## Zr2HfS2Se4 (P3m1)
PET-OMAD-S+D3(BJ) (machine-learned potential) results
bulk elastic modulus: 46 GPa

## ZrPt5Sb (P4/mmm)
HSE06 results
bulk elastic modulus: 198 GPa

## Mg2SrPAs (P3m1)
PBEsol results
bulk elastic modulus: 54 GPa

## Ag2LaSrAs2 (P-3m1)
PET-MAD-S 1.6 (machine-learned potential) results
bulk elastic modulus: 58 GPa

## TaAg2In (P4mm)
PET-OMAD-S (machine-learned potential) results
bulk elastic modulus: 121 GPa

## InK2Cl5 (C2)
PBEsol results
bulk elastic modulus: 9 GPa

## Zn2Be2Te3S (Pm)
SevenNet-l3i5+D3(BJ) (machine-learned potential) results
bulk elastic modulus: 53 GPa

## Sr4As (Pm-3m)
SevenNet-0 (machine-learned potential) results
bulk elastic modulus: 23 GPa